Simulation summary

Calculations on Ni substituting for Nb in Ba2LaNbO6 (C2/m) (1 in 4) with GW (G0W0 from HSE06) yield a calculated widest gap near the Fermi level of 2.138 eV and a calculated gap between filled and empty levels of 1.153 eV.